Simulation summary

Crystal; Space group; Case; Method; Result
rhombohedral Zn2AsBr; R3m, No. 160; (11-20) slab, 6.1 Å film; LDA; "mean distance to the nearest neighbour 2.356 Å; distance between the film's outermost nuclei 4.654 Å; shortest distance between two atoms 2.297 Å"
1T-hafnium disulfide; -; isolated sheet, 3 layers; PBE+D3(BJ); "mean distance to the nearest neighbour 2.543 Å; height between the outermost atoms 14.47 Å; mean spacing of the layers 5.777 Å"
tetragonal WGeSi; I4mm, No. 107; (1 1 0) slab, 7.0 Å film; PBE; "mean distance to the nearest neighbour 2.554 Å; distance between the film's outermost nuclei 5.114 Å; shortest distance between two atoms 2.500 Å"
tetragonal WO3; P4/ncc; (100) surface, 7.9 Å film; PBEsol; "mean distance to the nearest neighbour 1.770 Å; distance between the film's outermost nuclei 7.921 Å; shortest distance between two atoms 1.699 Å"
corundum vanadium sesquioxide; R-3c, No. 167; (0001) slab, 9.5 Å film; PBEsol; "mean distance to the nearest neighbour 1.878 Å; distance between the film's outermost nuclei 8.306 Å; shortest distance between two atoms 1.770 Å"
hexagonal ScInO3; P63/mmc, No. 194; (10-10) slab, 12.0 Å film; PBE; "mean distance to the nearest neighbour 2.084 Å; distance between the film's outermost nuclei 10.88 Å; shortest distance between two atoms 1.940 Å"
merenskyite (palladium ditelluride); -; (10-10) slab, 7.0 Å film; PBEsol; "mean distance to the nearest neighbour 2.631 Å; distance between the film's outermost nuclei 5.417 Å; shortest distance between two atoms 2.628 Å"
monoclinic yttrium tantalate (YTaO4); P21/c, No. 14; (0 0 1) slab, 11.3 Å film; PBE; "mean distance to the nearest neighbour 1.979 Å; distance between the film's outermost nuclei 10.47 Å; shortest distance between two atoms 1.858 Å"
alpha-silver(II) fluoride; Pbca, No. 61; isolated sheet, 2 layers; PBE+D3(BJ); "mean distance to the nearest neighbour 2.082 Å; mean spacing of the layers 3.054 Å"
orthorhombic GaCoAgO3; Pmn21, No. 31; (1 0 0) slab, 6.0 Å film; PBE; "mean distance to the nearest neighbour 1.986 Å; distance between the film's outermost nuclei 4.810 Å; shortest distance between two atoms 1.821 Å"
monoclinic GaInSe2; Cm, No. 8; isolated sheet, 3 layers; PBE+D3(BJ); "mean distance to the nearest neighbour 2.531 Å; height between the outermost atoms 21.61 Å; mean spacing of the layers 8.153 Å"
CaCdF4; C2/m; (100) surface, 18.7 Å film; PBEsol; "mean distance to the nearest neighbour 2.328 Å; distance between the film's outermost nuclei 17.17 Å; shortest distance between two atoms 2.303 Å"